Simulation summary

Formula  Space group  System  Theory  Remark  Result
Sc6Ru5Ge  Immm  -  GGA-PBEsol  -  density of states within about 0.4 eV of the Fermi level 0.453 states/eV per atom; shear modulus (Hill average) 66.18 GPa; Young's modulus (Hill average) 172.6 GPa; Poisson's ratio (Hill average) 0.304; longitudinal speed of sound in a polycrystal 5.695 km/s; transverse speed of sound in a polycrystal 3.020 km/s
VMoIr₆  P6̄m2  neutral vacancy on the Ir sublattice (v_Ir) (site 2 of 2), 24-atom simulation cell, with respect to the elemental phases  LDA  doubtful: it includes the strain energy of another functional's geometry  formation energy 3.7 eV
Ta3W2Mo  P3m1  (11-20) surface, 9.1 Å film  r2SCAN+SOC  doubtful  density of states within about 0.2 eV of the Fermi level 0.768 states/eV per atom
Mg5ZnO6  P-4m2  (110) surface, 11.9 Å film  HSEsol  -  theoretical smallest direct gap 3.588 eV
Cs2Sb2Al2O7  P-3m1  Ba substituting for Cs, 1 in 6  HSE  doubtful: the k-mesh, or the interpolation on it, may be too coarse  net spin moment of the cell 0.000 μB; largest spin moment on one atom 0.000 μB
Ca2Zr3O8  C2/m  (100) surface, 10.5 Å film  SG4  -  electron affinity 0.7 eV
ordered SrSe₀.₇₅Te₀.₂₅  I4/mmm  -  PET-OMAD-S (machine-learned potential)  -  elastic constant C44 18.06 GPa; highest zone-centre vibration of the computed cell 168.2 cm⁻¹; Poisson's ratio (Hill average) 0.259; longitudinal speed of sound in a polycrystal 4.084 km/s; transverse speed of sound in a polycrystal 2.329 km/s; elastic Debye temperature 244.3 K
(100) SrScPd₂Al surface  I4̄m2  thickness t = 4.3 Å  GGA-PBEsol  -  work function 3.1 eV
(001) MgRhIn₂ surface  Cmcm  thickness t = 4.2 Å  HSE  doubtful: it includes the strain energy of another functional's geometry  surface energy 1.1 J/m²
(010) W₄Ni₃ surface  Cm  thickness t = 6.6 Å  r²SCAN  -  mean distance to the nearest neighbour 2.487 Å; distance between the film's outermost nuclei 5.264 Å; shortest distance between two atoms 2.378 Å
TaRuCoGa  F4̄3m  neutral antisite Ga on the Ru sublattice (Ga_Ru), 32-atom simulation cell, with respect to the elemental phases  GGA-PBEsol  -  formation energy 1.8 eV
(101̄0) ZrRh₃Ge₂ surface  P6₃/mmc  thickness t = 7.3 Å  r2SCAN+SOC  -  density of states within about 0.2 eV of the Fermi level 0.624 states/eV per atom